Relaxed structures from a DFT study of these cases:
- C on O's site with added H near the interface of amorphous Al2O3 on β-Ga2O3(-201)
- C on O's site near the interface of amorphous Al2O3 on β-Ga2O3(-201)

They can include metastable forms and reference structures, such as a clean host or a free molecule. Learned potentials proposed many of the starting structures, and made any amorphous part.

A periodic cell (Al48CGa60HO161, charge +1), relaxed in r2SCAN:
271
Lattice="10.5862 0 0 0.3246 10.5813 0 0 0 25.3893" pbc="T T T"
Al 0.468 9.935 0.023
Ga 5.98 8.681 0.123
Ga 3.69 6.658 0.205
Ga 9.893 2.257 0.338
Ga 7.842 0.141 0.418
Ga 1.703 4.237 0.434
O 3.39 4.858 0.823
O 5.458 6.943 0.788
O 7.61 9.078 1.044
O 0.998 2.676 1.089
O 0.404 5.514 1.072
O 4.774 9.95 1.104
O 9.604 0.47 1.179
O 3.894 1.91 1.236
O 6.222 4.014 1.152
O 8.398 6.135 1.16
O 6.663 1.427 1.268
O 2.624 7.687 1.28
O 10.499 8.49 1.308
O 1.864 10.428 1.309
O 8.842 3.38 1.421
Ga 6.476 5.884 2.006
Ga 4.358 3.761 2.078
Ga 2.098 1.6 2.22
Ga 1.054 7.183 2.232
Ga 8.706 8.024 2.18
Ga 3.227 9.273 2.154
Ga 5.086 0.79 2.408
Ga 7.288 2.894 2.466
Ga 9.411 4.946 2.463
Ga 10.861 10.11 2.622
O 4.964 5.304 3.131
O 2.789 3.205 3.166
O 7.139 7.354 3.161
O 3.341 0.385 3.297
O 5.526 2.526 3.333
O 7.687 4.639 3.342
O 9.912 6.714 3.258
O 2.088 6.032 3.428
O 4.3 8.189 3.416
O 1.511 8.827 3.395
O 0.654 1.074 3.48
O 9.276 9.449 3.45
O 6.464 10.26 3.518
O 8.335 1.773 3.608
O 10.541 3.941 3.581
Ga 3.803 6.495 3.939
Ga 6.002 8.535 3.998
Ga 7.809 0.101 4.141
Ga 10.032 2.263 4.115
Ga 1.687 4.356 4.059
Ga 3.232 0.523 5.147
Ga 9.779 6.887 5.123
Ga 5.404 2.661 5.183
Ga 7.583 4.781 5.17
Ga 1.418 8.946 5.229
O 4.924 0.979 5.743
O 9.278 5.216 5.745
O 0.873 7.279 5.745
O 7.094 3.107 5.769
O 3.095 9.438 5.751
O 4.248 3.848 5.943
O 1.528 4.491 5.934
O 3.689 6.61 5.859
O 8.63 8.085 5.911
O 5.875 8.716 5.891
O 10.828 10.165 5.944
O 7.697 0.278 5.99
O 2.104 1.72 5.96
O 9.911 2.389 5.969
O 6.448 5.962 5.964
Ga 0.547 1.124 6.95
Ga 10.363 4.131 6.937
Ga 4.862 5.401 6.921
Ga 7.073 7.535 6.92
Ga 4.125 8.361 6.935
Ga 8.15 2.003 6.959
Ga 2.712 3.25 6.974
Ga 1.928 6.24 6.958
Ga 9.276 9.588 6.953
Ga 6.28 10.507 6.988
O 9.37 0.748 7.943
O 0.949 2.899 7.985
O 8.808 3.518 8.003
O 3.143 5.028 7.997
O 0.378 5.652 8.005
O 5.297 7.129 7.982
O 2.563 7.778 7.962
O 7.481 9.255 7.976
O 4.745 9.898 7.986
O 6.603 1.486 8.062
O 8.141 6.491 8.148
O 1.577 0.063 8.199
O 3.748 2.201 8.223
O 5.916 4.348 8.202
O 10.311 8.531 8.197
Ga 7.658 4.794 8.516
Ga 3.263 0.511 8.763
Ga 5.411 2.682 8.809
Ga 9.827 6.866 8.784
Ga 1.418 8.966 8.763
Ga 9.244 0.871 9.784
Ga 0.759 3.06 9.841
Ga 5.159 7.275 9.84
Ga 7.349 9.388 9.837
Ga 3.019 5.141 9.863
H 6.483 5.18 10.29
O 0.349 1.339 10.371
O 2.463 3.482 10.414
O 7.448 5.029 10.434
O 6.857 7.707 10.412
O 9.062 9.773 10.38
O 4.745 5.557 10.472
O 3.114 0.633 10.626
O 10.207 4.285 10.619
O 3.981 8.424 10.62
O 1.258 9.086 10.625
O 6.123 10.534 10.59
C 8.047 2.105 10.693
O 5.229 2.836 10.685
O 1.859 6.331 10.661
O 9.666 7.004 10.652
Ga 1.339 0.269 11.616
Ga 6.388 1.492 11.617
Ga 3.469 2.388 11.647
Ga 0.267 5.782 11.646
Ga 4.61 9.962 11.628
Ga 8.67 3.71 11.706
Ga 7.876 6.712 11.717
Ga 2.438 7.872 11.669
Ga 10.086 8.741 11.651
Ga 5.51 4.506 12.011
O 1.952 1.79 12.643
O 10.701 10.276 12.627
O 4.719 1.189 12.708
O 9.031 5.414 12.724
O 6.287 6.11 12.673
O 8.527 8.202 12.681
O 2.865 9.605 12.669
O 7.515 0.462 12.826
O 9.684 2.545 12.83
O 6.862 3.436 12.814
O 3.954 3.922 12.771
O 0.672 7.528 12.777
O 5.672 8.92 12.834
O 1.21 4.684 12.87
O 3.446 6.831 12.947
Ga 9.215 0.866 13.387
Ga 0.796 2.982 13.4
Ga 7.35 9.372 13.432
Ga 2.838 5.198 13.521
Ga 5.126 7.301 13.492
Al 2.766 9.753 14.444
Al 4.642 1.235 14.524
Al 6.871 3.409 14.61
Al 9.102 5.517 14.585
Al 0.533 7.664 14.605
O 4.427 10.173 14.931
O 6.273 1.774 14.998
O 1.27 0.27 15.144
O 8.549 3.893 15.068
O 10.736 5.995 15.102
O 9.062 0.988 15.204
O 0.714 2.93 15.223
O 5.631 4.571 15.232
O 2.139 8.252 15.158
O 2.834 5.086 15.313
O 7.976 6.698 15.299
O 5.297 7.398 15.324
O 7.24 9.51 15.264
O 3.5 2.332 15.365
O 9.958 8.777 15.4
Al 1.833 1.732 16.025
Al 6.407 6.115 15.964
Al 7.274 0.698 16.136
Al 4.033 3.916 16.124
Al 9.622 2.757 16.223
Al 5.531 9.079 16.173
Al 10.473 10.371 16.197
Al 8.438 8.305 16.435
Al 1.327 5.174 16.478
O 7.939 2.3 17.033
Al 2.315 8.328 16.974
O 5.615 0.144 17.06
O 0.085 1.397 17.134
O 10.457 4.192 17.196
O 1.47 6.802 17.343
O 6.72 8.074 17.333
O 3.924 9.067 17.256
O 8.693 10.22 17.25
O 6.929 5.252 17.402
O 2.624 4.177 17.455
O 1.016 9.481 17.454
O 2.582 1.051 17.556
O 5.077 3.521 17.674
O 9.289 7.198 17.703
Al 4.068 0.155 17.928
Al 6.959 3.408 18.106
Al 1.055 0.447 18.301
Al 8.211 5.934 18.377
Al 3.796 4.112 18.742
Al 0.308 7.42 18.7
Al 7.775 0.515 18.85
Al 10.204 4.093 18.933
O 8.452 4.242 18.998
Al 6.609 8.255 19.119
O 6.617 1.9 19.163
O 10.683 5.743 19.558
O 2.09 7.901 19.619
O 4.357 0.439 19.673
O 4.165 5.561 19.666
O 7.472 6.796 19.727
O 4.907 8.334 19.712
O 7.529 9.613 19.72
O 9.136 0.676 19.898
O 0.459 2.859 19.858
O 10.287 8.58 19.928
O 1.16 0.164 19.964
O 3.48 2.928 20.011
Al 3.592 7.172 20.123
Al 5.207 2.058 20.282
Al 1.931 3.057 20.826
Al 4.405 9.706 20.801
Al 10.522 1.263 20.913
Al 1.223 9.095 20.856
Al 9.049 9.59 20.881
O 5.811 3.713 20.961
Al 5.026 5.293 21.339
Al 0.321 5.816 21.308
Al 7.981 6.485 21.402
O 1.658 4.652 21.668
O 9.238 5.23 21.841
O 4.081 6.854 21.807
O 2.908 9.415 21.77
O 8.642 8.021 21.931
O 10.595 10.228 21.93
O 5.397 1.467 21.977
O 1.566 1.812 21.959
O 0.905 7.319 21.999
O 6.403 6.23 22.082
O 5.536 9.308 22.09
O 9.492 2.2 22.239
O 8.141 10.538 22.325
Al 6.156 0.059 22.749
Al 5.607 3.129 22.758
O 4.289 4.399 22.764
Al 5.481 7.633 22.83
Al 8.892 3.728 22.897
Al 9.258 0.639 23.219
Al 2.648 4.753 23.166
O 7.193 3.696 23.486
Al 3.104 9.4 23.559
Al 1.742 1.711 23.68
Al 0.981 7.364 23.733
Al 8.626 8.284 23.679
O 6.918 7.956 23.996
O 3.058 0.521 24.103
O 2.066 3.399 24.15
O 2.189 6.12 24.218
O 9.868 7.035 24.24
O 4.266 8.145 24.194
O 1.527 8.944 24.264
O 0.24 1.022 24.362
O 5.272 2.412 24.407
O 9.756 4.134 24.412
O 9.412 9.722 24.41
O 6.202 10.492 24.505
O 8.263 1.669 24.681
Al 4.492 0.965 25.14
Al 6.822 2.874 25.135
Al 9.588 5.651 25.291

A periodic cell (Al48CGa60HO161, charge +1), relaxed in r2SCAN:
271
Lattice="10.5862 0 0 0.3246 10.5813 0 0 0 25.3893" pbc="T T T"
Al 0.468 9.943 0.025
Ga 5.977 8.683 0.118
Ga 3.687 6.658 0.201
Ga 9.893 2.263 0.342
Ga 7.841 0.142 0.422
Ga 1.703 4.239 0.434
O 3.39 4.857 0.826
O 5.455 6.941 0.784
O 1 2.678 1.092
O 0.408 5.518 1.074
O 7.605 9.08 1.052
O 4.776 9.949 1.117
O 9.604 0.472 1.186
O 3.9 1.912 1.248
O 6.225 4.011 1.167
O 8.394 6.115 1.167
O 6.665 1.421 1.289
O 2.618 7.688 1.274
O 10.492 8.496 1.316
O 1.864 10.434 1.315
O 8.838 3.373 1.436
Ga 6.471 5.872 1.996
Ga 4.352 3.76 2.083
Ga 2.096 1.603 2.228
Ga 1.051 7.177 2.227
Ga 8.71 8.025 2.177
Ga 3.219 9.272 2.151
Ga 5.09 0.786 2.416
Ga 7.29 2.887 2.486
Ga 9.393 4.94 2.485
Ga 10.853 10.114 2.631
O 4.962 5.301 3.127
O 7.148 7.335 3.141
O 2.789 3.205 3.174
O 3.346 0.387 3.312
O 9.908 6.718 3.254
O 5.531 2.515 3.358
O 7.69 4.604 3.392
O 2.085 6.03 3.427
O 4.294 8.181 3.405
O 1.509 8.827 3.39
O 0.653 1.076 3.489
O 9.265 9.456 3.472
O 8.334 1.774 3.648
O 10.543 3.935 3.581
O 6.462 10.259 3.553
Ga 3.799 6.487 3.935
Ga 6.006 8.511 3.945
Ga 10.036 2.266 4.141
Ga 1.683 4.356 4.065
Ga 7.808 0.11 4.182
Ga 9.775 6.896 5.117
Ga 3.227 0.519 5.159
Ga 5.409 2.647 5.203
Ga 7.603 4.731 5.235
Ga 1.415 8.943 5.223
O 9.297 5.226 5.734
O 0.873 7.276 5.738
O 3.099 9.424 5.744
O 4.931 0.965 5.785
O 5.883 8.645 5.846
O 7.079 3.063 5.87
O 4.255 3.838 5.949
O 1.524 4.488 5.937
O 6.448 5.942 5.946
O 3.684 6.598 5.856
O 8.625 8.079 5.936
O 10.822 10.165 5.923
O 2.107 1.721 5.967
O 9.914 2.402 5.994
O 7.635 0.316 6.058
Ga 6.246 10.278 6.806
Ga 4.873 5.393 6.926
Ga 7.093 7.454 6.948
Ga 4.09 8.317 6.936
Ga 0.56 1.115 6.962
Ga 2.708 3.253 6.987
Ga 10.356 4.167 6.971
Ga 1.921 6.229 6.952
Ga 9.287 9.583 6.97
Ga 8.225 2.06 7.055
O 9.41 0.716 7.92
O 4.762 9.876 7.942
O 0.949 2.892 8.001
O 8.806 3.651 7.995
O 3.132 5.005 7.989
O 0.398 5.665 8.027
O 5.296 7.129 7.96
O 2.557 7.758 7.967
O 7.465 9.252 7.967
O 1.61 0.047 8.192
O 3.815 2.165 8.178
O 5.926 4.399 8.223
O 8.134 6.467 8.219
O 10.328 8.518 8.19
O 6.915 1.751 8.642
Ga 3.304 0.489 8.771
Ga 7.625 4.816 8.805
Ga 9.833 6.865 8.811
Ga 1.43 8.96 8.78
Ga 5.356 2.804 8.879
Ga 9.234 0.75 9.798
Ga 5.127 7.239 9.831
Ga 7.315 9.336 9.839
Ga 0.722 3.027 9.861
Ga 2.943 5.137 9.857
C 7.662 1.862 9.964
H 8.063 2.873 9.971
O 0.289 1.313 10.383
O 2.429 3.462 10.405
O 4.633 5.579 10.439
O 6.825 7.658 10.391
O 9.05 9.657 10.361
O 3.095 0.632 10.616
O 1.802 6.34 10.649
O 3.956 8.422 10.594
O 1.245 9.081 10.631
O 6.073 10.474 10.557
O 5.163 2.851 10.705
O 10.157 4.227 10.672
O 7.474 4.915 10.685
O 9.656 6.962 10.673
Ga 6.426 1.457 11.512
Ga 1.331 0.261 11.616
Ga 4.586 9.954 11.632
Ga 3.481 2.419 11.683
Ga 5.637 4.537 11.747
Ga 0.268 5.781 11.681
Ga 7.832 6.683 11.704
Ga 2.436 7.864 11.665
Ga 10.065 8.708 11.683
Ga 8.653 3.888 11.886
O 1.939 1.795 12.63
O 10.671 10.28 12.613
O 4.717 1.165 12.683
O 9.655 2.544 12.734
O 6.96 3.34 12.722
O 4.082 3.955 12.719
O 6.291 6.075 12.706
O 8.488 8.183 12.671
O 2.851 9.604 12.667
O 7.487 0.441 12.758
O 9.106 5.485 12.832
O 0.671 7.534 12.79
O 5.647 8.893 12.826
O 1.253 4.671 12.859
O 3.429 6.837 12.951
Ga 9.168 0.877 13.339
Ga 0.765 2.982 13.367
Ga 7.32 9.368 13.412
Ga 2.917 5.152 13.486
Ga 5.121 7.267 13.49
Al 2.779 9.741 14.442
Al 4.651 1.223 14.493
Al 6.875 3.394 14.541
Al 0.556 7.659 14.614
Al 9.132 5.532 14.664
O 4.436 10.165 14.925
O 6.282 1.768 14.965
O 8.547 3.888 15.048
O 1.274 0.254 15.134
O 0.188 5.995 15.135
O 9.056 0.984 15.166
O 0.693 2.903 15.187
O 5.658 4.545 15.211
O 2.159 8.245 15.166
O 7.24 9.512 15.248
O 3.505 2.32 15.339
O 2.859 5.063 15.289
O 7.989 6.702 15.339
O 5.308 7.385 15.327
O 9.968 8.768 15.396
Al 6.41 6.09 15.944
Al 1.835 1.725 15.996
Al 7.277 0.694 16.115
Al 4.049 3.899 16.105
Al 9.627 2.744 16.207
Al 5.543 9.076 16.17
Al 10.484 10.368 16.167
Al 8.443 8.314 16.44
Al 1.358 5.181 16.472
O 5.623 0.157 17.048
O 7.949 2.288 17.028
Al 2.33 8.331 16.979
O 0.085 1.389 17.113
O 10.474 4.184 17.176
O 8.7 10.22 17.233
O 6.731 8.099 17.341
O 3.937 9.074 17.259
O 2.637 4.178 17.443
O 6.919 5.256 17.404
O 1.497 6.801 17.356
O 1.023 9.478 17.448
O 2.584 1.057 17.539
O 5.083 3.514 17.661
O 9.299 7.2 17.707
Al 4.077 0.168 17.916
Al 6.965 3.408 18.088
Al 1.058 0.447 18.286
Al 8.206 5.943 18.372
Al 3.807 4.116 18.73
Al 0.317 7.424 18.697
Al 7.783 0.526 18.831
Al 10.214 4.101 18.915
O 8.461 4.249 18.979
Al 6.614 8.268 19.119
O 6.623 1.911 19.16
O 10.695 5.744 19.554
O 2.098 7.91 19.625
O 4.363 0.447 19.666
O 4.173 5.563 19.664
O 7.474 6.804 19.727
O 4.913 8.339 19.716
O 7.536 9.627 19.716
O 9.139 0.684 19.892
O 0.462 2.867 19.852
O 10.294 8.586 19.927
O 1.162 0.174 19.953
O 3.489 2.936 20.005
Al 3.6 7.175 20.121
Al 5.215 2.064 20.28
Al 1.938 3.061 20.817
Al 1.229 9.107 20.849
Al 4.407 9.715 20.796
Al 10.524 1.272 20.904
Al 9.052 9.599 20.873
O 5.818 3.717 20.968
Al 5.031 5.296 21.339
Al 0.326 5.817 21.304
Al 7.986 6.491 21.399
O 1.664 4.654 21.667
O 9.242 5.235 21.843
O 4.084 6.857 21.807
O 2.909 9.428 21.771
O 8.646 8.027 21.929
O 10.599 10.238 21.925
O 5.399 1.472 21.98
O 1.569 1.819 21.956
O 0.905 7.318 22.003
O 6.407 6.236 22.082
O 5.536 9.316 22.09
O 9.495 2.206 22.241
O 8.143 10.543 22.328
Al 6.157 0.064 22.75
Al 5.611 3.134 22.762
O 4.294 4.405 22.768
Al 5.482 7.639 22.826
Al 8.895 3.733 22.898
Al 9.262 0.643 23.215
Al 2.651 4.756 23.164
O 7.197 3.702 23.494
Al 3.104 9.407 23.558
Al 1.741 1.716 23.677
Al 0.981 7.366 23.734
Al 8.629 8.289 23.676
O 6.92 7.962 23.996
O 3.057 0.528 24.109
O 2.066 3.403 24.151
O 2.194 6.124 24.219
O 9.868 7.037 24.248
O 4.269 8.154 24.195
O 1.527 8.948 24.267
O 0.24 1.027 24.364
O 5.278 2.418 24.416
O 9.756 4.13 24.421
O 9.413 9.726 24.413
O 6.201 10.496 24.511
O 8.261 1.672 24.692
Al 4.492 0.973 25.143
Al 6.83 2.88 25.14
Al 9.591 5.649 25.298

A periodic cell (Al48CGa60HO161, charge +1), relaxed in r2SCAN:
271
Lattice="10.5862 0 0 0.3246 10.5813 0 0 0 25.3893" pbc="T T T"
Al 0.467 9.922 0.022
Ga 5.974 8.664 0.12
Ga 3.685 6.64 0.205
Ga 9.887 2.238 0.344
Ga 7.833 0.124 0.41
Ga 1.695 4.22 0.438
O 3.382 4.84 0.825
O 5.452 6.922 0.784
O 7.606 9.06 1.041
O 0.99 2.659 1.093
O 0.404 5.5 1.074
O 4.768 9.929 1.103
O 9.596 0.45 1.179
O 3.886 1.892 1.234
O 6.215 4 1.157
O 8.393 6.114 1.161
O 6.658 1.408 1.268
O 2.618 7.668 1.28
O 10.493 8.467 1.306
O 1.855 10.41 1.312
O 8.823 3.363 1.413
Ga 6.46 5.86 2.01
Ga 4.345 3.738 2.073
Ga 2.084 1.578 2.225
Ga 1.045 7.159 2.229
Ga 8.697 7.996 2.173
Ga 3.218 9.251 2.154
Ga 5.075 0.76 2.402
Ga 7.278 2.872 2.469
Ga 9.387 4.923 2.47
Ga 10.85 10.085 2.621
O 4.949 5.278 3.133
O 2.777 3.182 3.172
O 7.129 7.329 3.153
O 3.324 0.361 3.295
O 5.509 2.498 3.32
O 9.9 6.684 3.259
O 7.674 4.606 3.361
O 2.075 6.009 3.425
O 4.29 8.165 3.418
O 1.5 8.803 3.395
O 9.268 9.412 3.448
O 0.632 1.052 3.483
O 6.449 10.231 3.518
O 8.323 1.748 3.607
O 10.523 3.913 3.578
Ga 3.789 6.47 3.939
Ga 5.993 8.503 3.999
Ga 7.802 0.07 4.124
Ga 10.015 2.242 4.132
Ga 1.665 4.334 4.056
Ga 3.195 0.493 5.146
Ga 9.761 6.837 5.123
Ga 5.372 2.619 5.156
Ga 7.556 4.735 5.201
Ga 1.397 8.913 5.228
O 4.893 0.94 5.735
O 0.852 7.246 5.741
O 7.056 3.055 5.772
O 9.254 5.172 5.754
O 3.074 9.405 5.755
O 2.04 1.69 5.929
O 1.494 4.469 5.929
O 6.411 5.933 5.943
O 3.668 6.578 5.859
O 8.612 8.008 5.94
O 5.867 8.671 5.895
O 10.802 10.126 5.945
O 7.695 0.214 5.969
O 9.861 2.374 5.99
O 4.232 3.796 5.962
Ga 2.64 3.229 6.939
Ga 4.843 5.369 6.919
Ga 4.099 8.318 6.941
Ga 9.252 9.538 6.95
Ga 6.271 10.402 6.924
Ga 0.511 1.088 6.953
Ga 8.136 1.975 6.962
Ga 10.274 4.113 7.002
Ga 1.897 6.203 6.95
Ga 7.064 7.449 6.954
O 9.351 0.716 7.945
O 6.605 1.36 8
O 0.898 2.877 7.986
O 3.11 5 7.992
O 0.35 5.625 8.013
O 5.282 7.083 7.983
O 2.537 7.739 7.962
O 7.471 9.191 7.975
O 4.732 9.855 7.98
O 3.664 2.132 8.142
O 8.697 3.511 8.069
O 1.542 0.02 8.195
O 5.879 4.295 8.199
O 8.084 6.394 8.227
O 10.28 8.484 8.202
Ga 5.377 2.566 8.498
Ga 3.231 0.452 8.752
Ga 7.554 4.751 8.827
Ga 9.782 6.82 8.795
Ga 1.385 8.921 8.763
Ga 9.245 0.857 9.785
Ga 0.76 3.047 9.846
Ga 5.189 7.202 9.846
Ga 7.349 9.375 9.831
Ga 2.96 5.16 9.851
H 5.046 3.78 10.256
O 0.353 1.328 10.372
O 5.163 2.81 10.411
O 2.471 3.471 10.395
O 6.857 7.704 10.429
O 9.064 9.762 10.381
O 4.703 5.504 10.464
O 3.128 0.628 10.615
O 10.244 4.292 10.624
O 4.013 8.388 10.612
O 1.271 9.085 10.625
O 6.148 10.556 10.588
C 8.059 2.107 10.692
O 7.415 4.966 10.703
O 1.84 6.352 10.663
O 9.677 6.998 10.662
Ga 1.361 0.273 11.612
Ga 4.628 9.945 11.579
Ga 6.454 1.467 11.668
Ga 3.475 2.421 11.657
Ga 8.673 3.752 11.667
Ga 0.278 5.786 11.69
Ga 7.919 6.694 11.699
Ga 2.455 7.875 11.67
Ga 10.103 8.745 11.655
Ga 5.739 4.713 12.008
O 1.979 1.806 12.645
O 4.114 3.982 12.645
O 10.729 10.285 12.626
O 4.768 1.271 12.662
O 8.557 8.203 12.676
O 2.897 9.617 12.659
O 7.561 0.453 12.845
O 9.701 2.568 12.815
O 6.875 3.421 12.821
O 9.117 5.436 12.771
O 6.365 6.241 12.804
O 0.703 7.543 12.784
O 5.686 8.985 12.845
O 1.3 4.68 12.851
O 3.482 6.849 12.943
Ga 9.261 0.888 13.391
Ga 0.809 3.007 13.393
Ga 7.389 9.359 13.441
Ga 2.948 5.172 13.479
Ga 5.118 7.389 13.535
Al 2.792 9.778 14.437
Al 4.673 1.261 14.498
Al 6.899 3.414 14.613
Al 9.14 5.533 14.608
Al 0.571 7.674 14.609
O 4.453 10.207 14.919
O 6.302 1.777 14.993
O 1.294 0.29 15.136
O 8.572 3.907 15.08
O 0.195 6.004 15.11
O 9.091 1 15.205
O 0.735 2.946 15.216
O 5.662 4.581 15.231
O 2.177 8.274 15.155
O 3.528 2.353 15.337
O 2.883 5.084 15.278
O 8.012 6.714 15.326
O 7.267 9.516 15.27
O 5.313 7.425 15.359
O 9.992 8.786 15.405
Al 1.86 1.751 16.013
Al 6.433 6.126 15.96
Al 7.303 0.706 16.136
Al 4.066 3.929 16.116
Al 9.648 2.77 16.225
Al 5.567 9.099 16.194
Al 10.5 10.383 16.2
Al 8.471 8.313 16.446
Al 1.362 5.188 16.458
O 7.96 2.306 17.034
Al 2.346 8.347 16.972
O 5.646 0.162 17.066
O 0.111 1.412 17.132
O 10.49 4.203 17.191
O 1.508 6.815 17.338
O 6.753 8.095 17.347
O 3.952 9.096 17.257
O 8.722 10.229 17.252
O 2.656 4.194 17.434
O 6.941 5.265 17.407
O 1.052 9.502 17.45
O 2.611 1.081 17.549
O 5.1 3.522 17.67
O 9.321 7.202 17.71
Al 4.094 0.181 17.927
Al 6.98 3.415 18.105
Al 1.085 0.468 18.298
Al 8.231 5.944 18.375
Al 3.815 4.116 18.734
Al 0.34 7.419 18.704
Al 7.793 0.522 18.851
Al 10.23 4.101 18.927
O 8.476 4.25 18.99
Al 6.628 8.261 19.128
O 6.636 1.909 19.166
O 10.714 5.744 19.56
O 2.107 7.905 19.62
O 4.375 0.446 19.674
O 4.179 5.561 19.665
O 7.491 6.8 19.729
O 4.923 8.336 19.712
O 7.546 9.621 19.724
O 9.153 0.681 19.9
O 0.477 2.862 19.855
O 10.307 8.584 19.927
O 1.179 0.172 19.96
O 3.495 2.933 20.004
Al 3.609 7.173 20.123
Al 5.225 2.062 20.284
Al 1.948 3.057 20.825
Al 4.418 9.71 20.799
Al 10.537 1.267 20.913
Al 1.24 9.103 20.852
Al 9.066 9.591 20.881
O 5.823 3.714 20.967
Al 5.036 5.292 21.342
Al 0.335 5.81 21.311
Al 7.995 6.483 21.402
O 1.671 4.646 21.673
O 9.25 5.226 21.84
O 4.093 6.854 21.806
O 2.92 9.417 21.769
O 8.655 8.019 21.931
O 10.611 10.229 21.928
O 5.41 1.467 21.979
O 1.578 1.813 21.959
O 0.916 7.314 22.002
O 6.414 6.229 22.079
O 5.549 9.307 22.088
O 9.505 2.199 22.241
O 8.152 10.538 22.322
Al 6.168 0.058 22.749
Al 5.617 3.128 22.763
O 4.298 4.397 22.768
Al 5.49 7.631 22.828
Al 8.902 3.724 22.898
Al 9.267 0.635 23.217
Al 2.657 4.743 23.173
O 7.204 3.693 23.492
Al 3.111 9.395 23.559
Al 1.745 1.703 23.681
Al 0.987 7.356 23.735
Al 8.633 8.273 23.68
O 6.924 7.947 23.996
O 3.062 0.516 24.102
O 2.07 3.389 24.155
O 2.2 6.115 24.219
O 9.874 7.024 24.242
O 4.276 8.143 24.193
O 1.533 8.937 24.264
O 0.244 1.012 24.364
O 5.28 2.408 24.41
O 9.764 4.126 24.414
O 9.417 9.712 24.407
O 6.209 10.485 24.506
O 8.265 1.657 24.68
Al 4.497 0.961 25.137
Al 6.832 2.868 25.139
Al 9.591 5.64 25.294
